TaNb₃Co₄P₄ (Pm, No. 6), under 6 GPa pressure | M11-L | density of states within about 0.4 eV of the Fermi level: 0.641 states/eV per atom
Nb2WCo4Ag (Pmmm), on the lattice of Nb2WCo4Ni | rev-vdW-DF2 | calculated band gap: 0.00 eV
LaCu₂O₄ (I4₁/a, No. 88) | HISS | volume: 11.9 Å³ per atom
Li2SrGeSe4 (I-42m) | PBEsol | elastic constant C33: 47.58 GPa | elastic constant C44: 19.77 GPa | Poisson's ratio (Hill average): 0.278 | longitudinal speed of sound in a polycrystal: 3.832 km/s | transverse speed of sound in a polycrystal: 2.124 km/s | elastic Debye temperature: 245.5 K
Ti₂Cr₆C₄AsP₃ (Cm, No. 8) | r2SCAN (remark: doubtful) | energy of formation: -0.44 eV per atom
Cr₂SnC (R3m, No. 160) | HISS (remark: doubtful) | volume: 15.0 Å³ per atom
Nb2S3Te, sheet, -1.6% uniaxial strain along a shortest lattice vector | PBEsol (remark: doubtful) | work function: 5.74 eV
AuAsSe (P2₁/m, No. 11) | r2SCAN | density of states within about 0.2 eV of the Fermi level: 0.431 states/eV per atom
Hf₂PtSe₃Te₃ (Cm, No. 8), +1.6% uniaxial deformation along [100] | HSE12 | calculated smallest direct gap: 1.088 eV
B2 TiRu, -0.5% uniaxial deformation along [111] | TPSS | reflectance at 589 nm: 60.74 % | refractive index at 589 nm: 5.618 | extinction coefficient at 589 nm: 3.666 | refractive index at 193 nm: 0.841 | extinction coefficient at 193 nm: 2.786
Cs3RhClF5 (Cm) | HSE06 | volume: 28.9 Å³ per atom
PdTe₂Br₆ (P-1, No. 2), under 6 GPa pressure | MS-B86bl | calculated smallest direct gap: 1.177 eV